Simulation summary

compound & case & method & remark & total ionisation cross section σ$_{ion}$ for 50 eV electrons [Å²] & total ionisation cross section σ$_{ion}$ for 70 eV electrons [Å²] & total ionisation cross section σ$_{ion}$ for 100 eV electrons [Å²] & total ionisation cross section σ$_{ion}$ for 200 eV electrons [Å²] & total ionisation cross section σ$_{ion}$ for 500 eV electrons [Å²] & total ionisation cross section σ$_{ion}$ for 1000 eV electrons [Å²] \\
\hline
gaseous Mo(NtBu)Me & name: (tert-butylimido)(methyl)molybdenum & binary-encounter-Bethe (BEB) theory on G0W0 levels//ωB97X-D3(BJ) & not checked against measurements & 23.0 & 24.0 & 23.1 & 18.1 & 10.5 & 6.35 \\
gaseous MoO(acac) & name: (acetylacetonato)oxomolybdenum & binary-encounter-Bethe (BEB) theory on G0W0 levels//ωB97X-D3(BJ) & not checked against measurements; a ground state's spin is unsure & 22.0 & 23.4 & 23.1 & 18.8 & 11.3 & 6.88 \\
gaseous SnH2(NH3) & name: amminedihydridotin & binary-encounter-Bethe (BEB) theory on G0W0 levels//ωB97X-D3(BJ) & not checked against measurements & 9.51 & 9.30 & 8.49 & 6.21 & 3.44 & 2.03 \\
gaseous Li(allyl) & name: (allyl)lithium & binary-encounter-Bethe (BEB) theory on G0W0 levels//ωB97X-D3(BJ) & not checked against measurements & 10.9 & 11.1 & 10.4 & 7.94 & 4.52 & 2.71 \\